Ta diffusion along the (11-22)[1-100] symmetric tilt grain boundary in hcp Ru | RPBE (remark: the same calculation in r2SCAN missed its lab check) | migration energy of the Ta–vacancy pair on Ru sites along [1-100]: 1.96 eV | migration energy of the Ta–vacancy pair on Ru sites along [11-2-3]: 1.45 eV